Sm2OSeF2 (space group P6_3/m), at 300 K
functional: r2SCAN
frequency below which phonons contribute 50% of κL in 100 nm grains: 69 cm^-1
frequency below which phonons contribute 90% of κL in 100 nm grains: 144 cm^-1

RhBiTeO6 (space group P-31c)
functional: r2SCAN + SOC
remark: The undoped crystal's own electrons and holes change the coefficient by 10 μV/K or more up to 10¹⁸ per cm³ at 900 K, and the second set's often at heavier doping and lower temperature too. Those values hang on the gap, and on giving electrons and holes the same relaxation time. r2SCAN usually makes a gap too narrow. HSE06 gives these bands a gap of 2.36 eV
intrinsic σ/τ along the a axis at 600 K: 9.2e-05 ×10¹⁸ per Ω m s
intrinsic σ/τ along the a axis at 900 K: 0.0079 ×10¹⁸ per Ω m s
intrinsic c-axis conductivity normalised by the relaxation time τ at 600 K: 0.00014 ×10¹⁸ per Ω m s
intrinsic c-axis conductivity normalised by the relaxation time τ at 900 K: 0.012 ×10¹⁸ per Ω m s